Simulation summary

At the DFT (r2SCAN) level, the (010) surface of MnCo2B2 in Cmmm shows a surface energy σ of 1.99 J/m2.
According to DFT (r2SCAN), the YMgZrN3 (023) surface in Cmcm, no. 63 (remark: perhaps lowered by a distortion) has a surface energy σ of 0.84 J/m2.
According to DFT (r2SCAN), the SiB5C (22-1) surface in C2/m, no. 12 has a surface energy σ of 3.15 J/m2.
At the DFT (r2SCAN) level, the beta-cristobalite silicon dioxide (100) surface in I-42d, no. 122 shows a surface energy σ of 1.34 J/m2. Experimentally, SiO2 (phase not stated) has a mean surface energy of 0.287 J/m².
According to r²SCAN+rVV10, the (10-10) surface of Cs3Sb2Br9 in P-3m1 has a surface energy σ of 0.18 J/m2.
According to DFT (r2SCAN), the CsAuI4O12 (100) surface in P-1, no. 2 has a surface energy σ of 0.22 J/m2.
According to DFT (r2SCAN), the Ca2MnNbO6 (101) surface in P1, no. 1 has a surface energy σ of 1.21 J/m2.
According to DFT (r2SCAN), the ErFeC (101) surface in P42/mmc, no. 131 has a surface energy σ of 1.81 J/m2.
At the DFT (r2SCAN) level, the Ba4Be4Si19 (611) surface in I-43m, no. 217 (remark: may be polar) shows a surface energy σ of 1.20 J/m2.
According to DFT (r2SCAN), the Mn2MoF7 (111) surface in C2221, no. 20 (remark: may be polar) has a surface energy σ of 0.65 J/m2.
According to DFT (r2SCAN), the Li6LaAs3 (11-21) surface in P63mc, no. 186 has a surface energy σ of 0.80 J/m2.
According to r²SCAN+U, the (012) surface of CaFeO(AsO4) in P212121, no. 19 (remark: may be polar) has a surface energy σ of 0.81 J/m2.
According to DFT (PBEsol), the tetragonal Ba-122 (001) surface in I4/mmm, no. 139 has a surface energy σ of 0.74 J/m2.
At the DFT (r2SCAN) level, the Rb6PbMgSc4S12 (221) surface in P-1, no. 2 shows a surface energy σ of 0.29 J/m2.
At the DFT (r2SCAN) level, the Cs4InSn2Bi (11-2) surface in C2/c, no. 15 (remark: may be polar) shows a surface energy σ of 0.20 J/m2.
According to DFT (r2SCAN), the FeRhAl2 (112) surface in I4/mmm, no. 139 has a surface energy σ of 1.93 J/m2.